CFO(ads) → CF(ads) + O(ads) on the Rh(100) surface; rev-vdW-DF2 (remark: this method missed its lab check); forward barrier E_a,fwd, referenced to the adsorbed reactant: 1.06 eV
AlHI2* → AlI2* + H*, Al/Cu-terminated η2-CuAl(001), axes b < c < a; rev-vdW-DF2 (remark: this method missed its lab check); forward barrier E_a,fwd, referenced to the adsorbed reactant: 0.58 eV; transition-state energy referenced to the vapor-phase reactant: -1.72 eV
cyclo[CCHCHCHCH]* ⟶ cyclo[CCCHCHCH]* + H* on Ni2Al3(10-11) with Al termination; RPBE//rev-vdW-DF2 (remark: the barrier may be far too high, as the path may not begin at the reactant's lowest pose); forward barrier E_a,fwd, referenced to the adsorbed reactant: 1.52 eV
CCHCHCHO(ads) → CCHCHCO(ads) + H(ads) on the Pt(111) surface; RPBE//rev-vdW-DF2; forward barrier E_a,fwd, referenced to the adsorbed reactant: 0.36 eV
the reaction Ti(CH3)2Cp2* → Ti(CH3)2(Cp)* + (Cp)* on Si-terminated C54-TiSi2(111) precovered with 3.9 N(CH3)2 per nm², 1.82 nm² cell; rev-vdW-DF2 (remark: this method missed its lab check on clean surfaces' barriers; the search may have missed a lower arrangement of the layer; a lower path may have been missed; only an estimate, as no saddle converged); forward barrier E_a,fwd, referenced to the adsorbed reactant: 3.06 eV; transition-state energy referenced to the vapor-phase reactant: 2.50 eV
decomposition of adsorbed OC(O)CCO to adsorbed CC(O)O and adsorbed CO on the Ir(100) surface; optB88-vdW//rev-vdW-DF2 (remark: the same calculation in rev-vdW-DF2 missed its lab check); forward barrier E_a,fwd, referenced to the adsorbed reactant: 0.45 eV
dissociation of adsorbed PH2 into adsorbed PH and H on Mo/Si-terminated tetragonal MoSi2(110); optB88-vdW//rev-vdW-DF2 (remark: the same calculation in rev-vdW-DF2 missed its lab check; the saddle is mainly another motion than the bond's breaking); forward barrier E_a,fwd, referenced to the adsorbed reactant: 0.60 eV
reaction Ru(Me-amd)2(CO)2* → Ru(Me-amd)2(CO)* + CO* on Ru(10-15) precovered with 10.6 B per nm², 1.69 nm² cell, Me-amd: N,N'-dimethylacetamidinate; RPBE//rev-vdW-DF2 (remark: the surface itself rearranges; a bond is so stretched that an adsorbate may be little more than its pieces; the barrier may be far too high, as the path may not begin at the reactant's lowest pose; the saddle has no imaginary mode on a rigid slab; the search may have missed a lower arrangement of the layer); forward barrier E_a,fwd, referenced to the adsorbed reactant: 0.52 eV
Al(CH3)2F–Cl bond-breaking step Al(CH3)2ClF* → Al(CH3)2F* + Cl* on Al-terminated D023-ZrAl3(110); optB88-vdW//rev-vdW-DF2 (remark: the same calculation in rev-vdW-DF2 missed its lab check; the barrier may be too low, as DFT didn't follow the whole path); forward barrier E_a,fwd, referenced to the adsorbed reactant: 0.56 eV
reaction NiCp(NO)* → Ni(Cp)* + NO* on Ni/Si-terminated NiSi(111) precovered with 4.3 I per nm², surface cell area 1.16 nm²; rev-vdW-DF2 (remark: this method missed its lab check on clean surfaces' barriers; the layer rearranges into a higher form than its reference, and a lower one may exist; a lower path, on which other bonds change too, may exist); forward barrier E_a,fwd, referenced to the adsorbed reactant: 0.77 eV; transition-state energy referenced to the vapor-phase reactant: -1.31 eV; change in transition-state energy from the clean surface, with both energies relative to the gas: 1.19 eV
reaction SiH4* → SiH3* + H* on Si-terminated CoSi2(111) precovered with 2.7 Me-amd per nm², 1.49 nm² cell, Me-amd: N,N'-dimethylacetamidinate; RPBE//rev-vdW-DF2 (remark: the layer rearranges into a lower form than its reference; the layer has a lower arrangement that the search missed; counts from the reactant's rearranged layer; the reactant is unbound in this method, so this means little); forward barrier E_a,fwd, referenced to the adsorbed reactant: 1.11 eV
the reaction Si3H8* → SiH3SiH2SiH2* + H* on Si-terminated MnP-type RhSi(011) (axes b < a < c); rev-vdW-DF2 (remark: this method missed its lab check; it probably has a faster way to split); forward barrier E_a,fwd, referenced to the adsorbed reactant: 0.00 eV; transition-state energy referenced to the vapor-phase reactant: -1.11 eV
reaction NiCp(NO)* → Ni(Cp)* + NO* on Ni-terminated δ-Ni2Si(100) (axes b < a < c); rev-vdW-DF2 (remark: this method missed its lab check; an adsorbate's ring lies on the surface, and has nearly left its metal); forward barrier E_a,fwd, referenced to the adsorbed reactant: 0.61 eV
reaction AlCpI2* → AlI2* + (Cp)* on Al/Cu-terminated θ-CuAl2(101); rev-vdW-DF2 (remark: this method missed its lab check); forward barrier E_a,fwd, referenced to the adsorbed reactant: 0.57 eV; transition-state energy referenced to the vapor-phase reactant: -1.39 eV
elementary step AlH2(dmap)* → AlH2* + dmap* over the Ni(111) slab, dmap: 1-dimethylamino-2-propoxide; RPBE//rev-vdW-DF2 (remark: only an estimate, as no saddle converged; a reactant or product has no intact minimum; further bonds break past the saddle); forward barrier E_a,fwd, referenced to the adsorbed reactant: 2.04 eV; transition-state energy referenced to the vapor-phase reactant: 1.32 eV
the reaction AlI3* → AlI2* + I* on Al-terminated Al3Ta(110) precovered with 8.6 CH3O per nm², 1.4 nm² cell; rev-vdW-DF2 (remark: this method missed its lab check on clean surfaces' barriers; an adsorbed state may be short-lived; the layer has a lower arrangement that the search missed; the surface itself rearranges; only an estimate, as no saddle converged); forward barrier E_a,fwd, referenced to the adsorbed reactant: 0.85 eV
reaction WOCl4* → WOCl3* + Cl* on Si-terminated tetragonal WSi2(112) precovered with 3.2 N(CH3)2 per nm², surface cell area 1.24 nm²; RPBE//rev-vdW-DF2 (remark: the layer rearranges into a higher form than its reference, and a lower one may exist; the reactant is unbound in this method, so this means little); forward barrier E_a,fwd, referenced to the adsorbed reactant: 1.03 eV
the reaction Si2Cl6* → 2 SiCl3* on Si-terminated IrSi(011) (axes b < a < c) precovered with 7.6 Si per nm², 1.57 nm² cell; optB88-vdW//rev-vdW-DF2 (remark: the same calculation in rev-vdW-DF2 missed its lab check on clean surfaces' barriers; only an estimate, as no saddle converged); forward barrier E_a,fwd, referenced to the adsorbed reactant: 0.94 eV; transition-state energy referenced to the vapor-phase reactant: 0.21 eV
reaction Sc(Me-amd)3* → Sc(CH3NC(CH3)NCH2)(Me-amd)2* + H* on Al/Sc-terminated Al3Sc(111) precovered with 2.0 Me-amd per nm², 2.03 nm² cell, Me-amd: N,N'-dimethylacetamidinate; optB88-vdW//rev-vdW-DF2 (remark: the same calculation in rev-vdW-DF2 missed its lab check on clean surfaces' barriers; the layer rearranges into a higher form than its reference, and a lower one may exist); forward barrier E_a,fwd, referenced to the adsorbed reactant: 0.95 eV
*Mo(NH2)(HI)I3 → *Mo(NH2)I3 + *HI on β-Mo2N(001) (Mo/N-terminated); optB88-vdW//rev-vdW-DF2 (remark: the same calculation in rev-vdW-DF2 missed its lab check; the program warned about an electronic state; only an estimate, as no saddle converged); forward barrier E_a,fwd, referenced to the adsorbed reactant: 0.19 eV
the reaction SiCl2F* → SiCl2* + F* on Si-terminated ZrSi2(021) (axes c < a < b); rev-vdW-DF2 (remark: this method missed its lab check); forward barrier E_a,fwd, referenced to the adsorbed reactant: 0.88 eV
the reaction Ni(CO)* → Ni* + CO* on Al-terminated NiAl(100); rev-vdW-DF2 (remark: this method missed its lab check; the barrier may be too low, as DFT didn't follow the whole path); forward barrier E_a,fwd, referenced to the adsorbed reactant: 1.10 eV
the reaction AlCl* → Al* + Cl* on Al/Ru-terminated RuAl(110); rev-vdW-DF2 (remark: this method missed its lab check); forward barrier E_a,fwd, referenced to the adsorbed reactant: 0.64 eV; transition-state energy referenced to the vapor-phase reactant: -2.37 eV
surface reaction Mo(C6H6)2* → Mo(cyclo[CCHCHCHCHCH])(C6H6)* + H* on Mo(321) precovered to 1.2 × 10¹⁴ C6H6 per cm², surface cell area 1.67 nm²; r²SCAN+rVV10//rev-vdW-DF2 (remark: the same calculation in rev-vdW-DF2 missed its lab check on clean surfaces' barriers; an adsorbate's ring lies on the surface, and has nearly left its metal; DFT didn't follow the whole path); forward barrier E_a,fwd, referenced to the adsorbed reactant: 0.32 eV
decomposition of Ti(CH3)Cl3* to Ti(CH2)Cl3* + H* over aluminum-terminated Al3Ti(110) with preadsorbed chlorine (10.0 atoms/nm²), surface cell area 1.4 nm²; RPBE//rev-vdW-DF2 (remark: the surface itself rearranges; an adsorbed state may be short-lived; the layer has a lower arrangement that the search missed; the layer rearranges into a higher form than its reference, and a lower one may exist; may include a further rebuilding of the surface; a lower path may have been missed; the reactant is unbound in this method, so this means little); forward barrier E_a,fwd, referenced to the adsorbed reactant: 2.96 eV
the reaction HCl* → Cl* + H* on Ru/Si-terminated CsCl-type RuSi(110) precovered with 6.2 P per nm², 0.97 nm² cell; r²SCAN+rVV10//rev-vdW-DF2 (remark: the same calculation in rev-vdW-DF2 missed its lab check on clean surfaces' barriers); forward barrier E_a,fwd, referenced to the adsorbed reactant: 0.35 eV; transition-state energy referenced to the vapor-phase reactant: 0.06 eV
the reaction Al(C2H5)3* → Al(C2H5)2* + C2H5* on Al-terminated γ-TiAl(110) precovered with 8.8 Cl per nm², 1.37 nm² cell; r²SCAN+rVV10//rev-vdW-DF2 (remark: the same calculation in rev-vdW-DF2 missed its lab check on clean surfaces' barriers; the surface itself rearranges; the layer rearranges into a lower form than its reference; an adsorbed state may be short-lived; counts from the reactant's rearranged layer; the top may be too high, as its layer is in a higher form than the reactant's; the search may have missed a lower arrangement of the layer; may include a further rebuilding of the surface; the layer is metastable; the slab's lower magnetic state isn't used); forward barrier E_a,fwd, referenced to the adsorbed reactant: 0.43 eV
reaction Co(tmeda)(CH3)Cl* → Co(tmeda)Cl* + CH3* on Co(0001), tmeda: tetramethylethylenediamine; optB88-vdW//rev-vdW-DF2 (remark: the same calculation in rev-vdW-DF2 missed its lab check; only an estimate, as no saddle converged); forward barrier E_a,fwd, referenced to the adsorbed reactant: 0.60 eV